DFT results

* beta-silicon nitride (P6<sub>3</sub>/m), B incorporated on the N sublattice, B relaxed away from the 2c N site (site on the triad axis), neutral charge state, 1E20 defects/cc, mean over directions: r2SCAN + T-matrix and Boltzmann transport (remark: this method missed its lab check; this method makes the pure crystal's conductivity far too high) 300 K lattice thermal conductivity with phonon MFPs boundary-limited to 20 nm 19.7 W/m·K, 300 K lattice thermal conductivity with phonon MFPs boundary-limited to 100 nm 42.8 W/m·K, 300 K lattice thermal conductivity with phonon MFPs boundary-limited to 1000 nm 85.7 W/m·K
* HF attack on a Si(OSiH<sub>3</sub>)F<sub>2</sub>-OSiH<sub>3</sub> cluster representing SiO<sub>2</sub> with Si–O bond rupture in aqueous medium, 6 extra explicit H2O, [etchant] = 1 M, associative pathway: ωB97M-V/SMD//B3LYP-D4 (remark: this method missed its lab check) Int3 adduct free energy vs. free reactants (25 °C) 23.4 kJ/mol, free energy of the Si–O bond-breaking transition state TS4 relative to the isolated reactants at 25 °C 36.9 kJ/mol, Gibbs free energy of the product complex relative to the separated reactants at 25 °C 24.3 kJ/mol
* cubic zinc-blende Al<sub>0.67</sub>Sc<sub>0.33</sub>N with 16.7% of the cations substituted by Y, fully relaxed Al<sub>24</sub>Sc<sub>16</sub>Y<sub>8</sub>N<sub>48</sub> supercell, one special quasi-random structure: LDA (remark: not checked against measurements) lattice parameter a 4.631 Å
* CuAu-ordered GaAlAs2 (P-4m2), F on As's site, an ordered alloy: HSE06 d<sub>min</sub>(F–Al), q = +2 1.89 Å, Δr(F) from the lattice site, q = +2 0.94 Å, d<sub>min</sub>(F–Al), q = 0 1.87 Å, Δr(F) from the lattice site, q = 0 1.30 Å, d<sub>min</sub>(F–Al), q = -2 1.77 Å, Δr(F) from the lattice site, q = -2 1.39 Å
* an isolated pair of neutral Sc and Os atoms, lowest electronic state found, relative to the separate atoms: scalar-relativistic PBE0 (remark: not checked against measurements) interaction energy at a separation of 0.7 Å 653.7 eV, interaction energy at a separation of 0.8 Å 375.9 eV, interaction energy at a separation of 0.9 Å 219.6 eV
* monoclinic (P21/c) ZrO2 with Er on 6.25% of the cation sites and compensating vacancies on 1.56% of the O sites, stress-free, one quasi-random Zr30Er2O63 cell: r2SCAN+rVV10 (remark: not checked against measurements) energy relative to the polar o-phase (Pca2_1) -26.7 meV per formula unit
* the reaction MoO(OH)Br2* → MoO2Br2* + H* on Mo(111): r2SCAN+rVV10//rev-vdW-DF2 (remark: the same calculation in rev-vdW-DF2 missed its lab check; only an estimate, as no saddle converged) E<sub>TS</sub> − E<sub>IS</sub>, with the adsorbed reactant as initial state 0.66 eV
* a-GaZnO (Ga:Zn = 5:1), O atom (bonded to 3 Ga; 2.94 Å from the defect) at interstitial H (charge -1; as a hydroxyl; nearest metals Ga at 2.4 Å, Ga at 2.4 Å, Zn at 2.9 Å, Ga at 2.9 Å and Ga at 3.3 Å): LAK on r2SCAN geometries (remark: such values missed their lab check; a learned potential made the glass; metals trap two of the electrons, and in HSE06 such forms are almost never as stable as charge +1) C_Q(¹⁷O) 6.04 MHz
* HfO<sub>2</sub> with the monoclinic P21/c structure, Pr acceptors on 12.5% of the cation sublattice, O-site vacancies (3.12%) providing charge compensation, fully relaxed Hf<sub>28</sub>Pr<sub>4</sub>O<sub>62</sub> supercell, one special quasi-random structure: PBEsol (remark: not checked against measurements) minimum pseudocubic lattice parameter 5.169 Å, intermediate pseudocubic lattice constant 5.223 Å, longest cell edge in the pseudocubic setting 5.319 Å
* clean GaAs(110), surface As atom (bonded to Ga, and to 2 O of the adsorbate; 1.4 Å above the adsorbate-free surface's top heavy atom) beside reacted O3 (split into O2 (on As and Ga) and O (on Ga)), coverage = 0.74/nm2: r2SCAN+rVV10 (remark: other products may be lower) arsenic–gallium bond length 2.53 Å, minimum substrate–adsorbate bond length d(As–O) 1.87 Å, longest surface–adsorbate As–O bond 1.89 Å
* gas-phase reaction SiF3(OiPr) → SiHF3 + Me2CO: r2SCAN-D4//PBE0-D3(BJ) (remark: not checked against measurements) ΔH<sub>rxn</sub> at 298 K 165.2 kJ/mol
* HfO2 (Pca21), Fe migration by the interstitial mechanism, path: the lowest for long-range travel along one line, charge +3: HSE06 (remark: a change of spin could lower the barrier; a rival form or path lies close; the supercell may bias an open shell's anisotropy; not checked against measurements) slope of migration energy vs. tensile biaxial strain in the (001) plane 82 meV/%, strain derivative of the migration barrier for uniaxial stress along [100] (tensile strain positive) 74 meV/%
* clean TiN(100), Mo(C6H6)2 adsorbed on a full inhibitor layer of butanethiol (bound by BuSH → C4H9S* + ½ H2; 5.6 per nm²), supercell area of 1.78 nm²: rev-vdW-DF2//r2SCAN+rVV10 (remark: not checked against measurements; a structure isn't fully relaxed; its electronic state is in doubt; the reference layer relaxed to a lower form) energy of molecular adsorption, with negative values meaning bound -0.31 eV
* wurtzite Al<sub>0.75</sub>Sc<sub>0.25</sub>N in which Zn replaces 6.25% of the cations and 2.08% of the N sites are left vacant for charge compensation, fully relaxed, single Al<sub>33</sub>Sc<sub>12</sub>Zn<sub>3</sub>N<sub>47</sub> SQS, single domain: HSE06 (remark: not checked against measurements) piezoelectric modulus e<sub>33</sub> 2.03 C/m2, piezoelectric modulus e<sub>31</sub> -0.62 C/m2, piezoelectric modulus e<sub>15</sub> -0.29 C/m2, effective piezoelectric stress coefficient e<sub>31</sub>,f of a clamped film -1.64 C/m2
* SrTiO<sub>3</sub> perovskite (1 Sr_Ti + 1 O vacancy per 8 f.u.), minimum-energy configuration among those sampled, fully optimized, P1 symmetry, a ≤ b ≤ c in pseudocubic notation, monodomain, clamped-cell response at 0 K: LDA (remark: the same calculation in r2SCAN+rVV10 missed its lab check; the cell is polar, so this may be a frozen ferroelectric's response; omits the quantum motion that keeps real SrTiO3 non-polar) minimum principal static relative permittivity 37.4, intermediate principal static dielectric constant 60.9, largest principal static dielectric constant 67.1
* free-standing 2H-WSe<sub>2</sub> monolayer with Os at the W site: rev-vdW-DF2 (remark: a lower bound, as the guest's own compounds aren't counted; not checked against measurements) E<sub>f</sub>(q = 0), W-rich, μ_Os = μ(hcp Os) 2.57 eV, E<sub>f</sub>(q = 0), Se-rich, μ_Os = μ(hcp Os) 1.09 eV
* pair of neutral As and I atoms in vacuum, lowest-energy electronic solution found: scalar-relativistic r2SCAN E(next) − E(lowest) for the electron configurations found at R = 0.3 Å 0.05 eV, E(next) − E(lowest) for the electron configurations found at R = 0.35 Å 0.59 eV, E(next) − E(lowest) for the electron configurations found at R = 0.4 Å 0.56 eV, E(next) − E(lowest) for the electron configurations found at R = 0.45 Å 0.37 eV, E(next) − E(lowest) for the electron configurations found at R = 0.5 Å 0.70 eV, E(next) − E(lowest) for the electron configurations found at R = 0.6 Å 0.20 eV
* reaction [MoO<sub>4</sub>]²⁻ + C<sub>2</sub>H<sub>5</sub>NO<sub>2</sub> ⇌ [MoO<sub>3</sub>(C<sub>2</sub>H<sub>3</sub>NO<sub>2</sub>)]²⁻ + H<sub>2</sub>O in aqueous solution, ligand, in any protonation state: acetohydroxamate: PBE0-D3(BJ)/SMD//B3LYP-D4 with no outer waters (remark: not checked against measurements, and ωB97M-V/SMD's mean absolute error on binding constants is 8.1 log units) log K value for the reaction at 25 °C -0.6
* polar orthorhombic HfO<sub>2</sub> with Si substituting for 6.25% of the cations, film constrained in plane to the (001) net of the polar phase, biaxially strained by -3%, own lowest-energy orientation, alloy modeled by one Hf<sub>30</sub>Si<sub>2</sub>O<sub>64</sub> SQS: LDA (remark: not checked against measurements) ΔE relative to the polar Pca2_1 film -30.2 meV per formula unit
* C(0.25 ML)/Cu(100): r2SCAN+rVV10 (remark: the added element's arrangement is assumed) work function φ 5.07 eV
* Se_Ga in free-standing monolayer GaSe: r2SCAN+rVV10 (remark: such values missed their lab check) charge-state transition level (1-/2-) referenced to the VBM 2.57 eV, charge-state transition level (1-/2-) under the CBM 0.02 eV, vacuum-referenced (-1/-2) charge transition level -3.52 eV
* clean GaN(0001) with N adatoms, reaction 2 N (adatoms) → N2(g) (desorption of a group V dimer) at two adatoms in neighbouring hollows (bare N and bare N), not counting the cost of moving one adatom there from the 2×2 pattern, 1.05 nm² cell: HSE06-D3(BJ)//r2SCAN+rVV10 (remark: not checked against measurements; a spin crossing wasn't calculated; its electronic state is in doubt) activation energy E<sub>a</sub> 2.89 eV
* orthorhombic titanium disilicide (Fddd), V_Ti–B complex, B coordinated by 4 Si and 2 Ti: r²SCAN B LVM energy (lowest of 3 modes, fixed host) 60 meV, B LVM energy (middle of 3 modes, fixed host) 69 meV, energy of the highest of the three local vibrational modes of B in a frozen host lattice 82 meV
* clean (0001) surface of ruthenium, reaction Hf(OtBu)4 → Hf(OtBu)3* + OtBu* (Hf(OtBu)4 = tetrakis(tert-butoxo)hafnium) at a full inhibitor layer of (dimethylamino)trimethylsilane (bound by SiMe3(NMe2) → SiC5H14N* + ½ H2; 1.9 per nm²), less one molecule per cell,, supercell area of 1.57 nm²: r2SCAN+rVV10 (remark: not checked against measurements; an unconfirmed saddle) transition-state energy referenced to the reactants at infinite separation 0.00 eV, ΔE‡ (from the adsorbed state) 1.24 eV, E<sub>TS</sub>(inhibited) − E<sub>TS</sub>(uninhibited), each at its best site 2.45 eV
* bare m-ZrO<sub>2</sub>(001) with adsorbed HCl, coverage 0.93 per nm², reacted: split into Cl (on Zr) and H (on O), 1 Cl-H bond opened: HSE06-D3//r2SCAN+rVV10 (remark: not checked against measurements; the surface is metastable, as it has a lower form) adsorption energy with surface reaction, referenced to the gas-phase molecule (exothermic negative) -3.09 eV
* solid Ga(C9H21Sb)(tBu)3 (C9H21Sb has SMILES C[CH](C)[Sb]([CH](C)C)[CH](C)C), P21/c molecular crystal with 4 formula units in the primitive unit cell: r2SCAN-D4//rev-vdW-DF2 (remark: the same calculation in rev-vdW-DF2 missed its lab check on differences between like compounds) E<sub>sub</sub> (no ZPE or thermal corrections) 119.7 kJ/mol, sublimation enthalpy at 298 K from the static energy with a −2RT correction 114.7 kJ/mol, dispersion component (D4) of the static energy of sublimation 84.4 kJ/mol
* conversion of adsorbed Ta(CH<sub>3</sub>)<sub>3</sub>Cl<sub>2</sub> and adsorbed SiH<sub>3</sub> into adsorbed Ta(CH<sub>3</sub>)<sub>3</sub>Cl and adsorbed SiH<sub>3</sub>Cl on Si-terminated TaSi<sub>2</sub>(10-12): rev-vdW-DF2 (remark: this method puts whole depositions too far uphill) ΔE of reaction with adsorbates at infinite separation 0.38 eV
* P42/nmc tetragonal ZrO<sub>2</sub>, Sr on 6.25% of cation sites, compensating O vacancies on 3.12% of O sites, fully relaxed Zr<sub>30</sub>Sr<sub>2</sub>O<sub>62</sub> supercell, one special quasi-random structure: LDA (remark: not checked against measurements) minimum pseudocubic lattice parameter 5.057 Å, intermediate pseudocubic lattice constant 5.074 Å, longest cell edge in the pseudocubic setting 5.102 Å
* clean Si(001)-(2×1) surface, reaction BH3(g) → BH2* + H* (dissociative adsorption; BH2 goes to the Sb atom and H to the Si atom) at the two atoms of one dimer (bare Si and bare Sb), surface supercell of 2.36 nm²: r2SCAN+rVV10 (remark: this method missed its lab check on barriers; a higher saddle may lie on the way; other bonds change too) reverse activation energy 0.87 eV
* doubly H-occupied O vacancy in amorphous indium gallium zinc oxide (In:Ga:Zn = 3:1:2), site average: HISS (remark: a learned potential made the glass; not checked against measurements; in r2SCAN it would probably ionise first at some sites; a larger cell would probably lower r2SCAN's barrier at some sites) lowest single-hop activation energy E<sub>a</sub> for hydroxyl formation by one of two metal-bound H, the other staying on a metal (charge 0) 1.35 eV
* cubic tungsten (Im-3m), bound vacancy–bromine pair: r²SCAN (remark: not checked against measurements; the small cell strains the interstitial, raising its energy) log10 of the vacancy-to-host-atom ratio at which half of the bromine is trapped at 100 °C -136.6, log10 of the vacancy-to-host-atom ratio at which half of the bromine is trapped at 400 °C -76.0, log10 of the vacancy-to-host-atom ratio at which half of the bromine is trapped at 800 °C -47.9
* tetragonal BaAl<sub>2</sub>Si<sub>2</sub> (I4/mmm), crystal structure from r2SCAN: r2SCAN + Boltzmann transport with a constant mean free path (remark: this method missed its lab check) apparent carrier density 1/(e·abs(⟨R<sub>H</sub>⟩)) at 295 K 0.603 ×10²² cm⁻³, carrier Hall mobility normalised to a mean free path of 1 nm at 295 K 2.65 cm²/Vs